Calculated properties

Formula & Space group & Case & Method & Remark & Result \\
\hline
(100) tetragonal Ni$_{2}$Si surface & P4/nmm & thickness t = 11.9 Å & HSE03 & - & near-Fermi-level density of states (DOS, window half-width ≈ 0.2 eV) 0.234 states/eV per atom \\
ZnBr2 & I-42d & (110) surface, 8.2 Å film & HSE06 & - & calculated minimum direct band gap 4.507 eV \\
orthorhombic WMoSSe$_{3}$ & Pmm2 & Cl substitutional on S, substitution level 1/8 & rVV10 & - & substitution energy E$_{sub}$ 1.13 eV \\
trigonal GeSi$_{3}$C$_{3}$Sn & P3m1 & - & HSE06 & doubtful: it includes the strain energy of another functional's geometry & heat of formation 0.41 eV per atom \\
(100) tetragonal FeRhPd surface & P4/nmm & thickness t = 6.7 Å & HSE06 & - & near-Fermi-level density of states (DOS, window half-width ≈ 0.2 eV) 0.364 states/eV per atom; spin polarization near the Fermi level -38.33 %; largest local magnetic moment (spin contribution) 3.643 Bohr magnetons \\
Al2VO5 & Cmcm & (010) surface, 9.3 Å film & PBEsol & - & net spin moment 0.12 μB per atom \\
L12 TiPt$_{3}$ & Pm-3m & Au substitutional on Ti, 11.1% Au-doped & r2SCAN & - & near-Fermi-level density of states (DOS, window half-width ≈ 0.4 eV) 0.420 states/eV per atom \\
LaMo23Ir8 & I-4m2 & - & vdW-DF-cx & doubtful: the cell's symmetry or starting geometry may have kept it from a lower structure & near-Fermi-level density of states (DOS, window half-width ≈ 0.4 eV) 1.131 states/eV per atom \\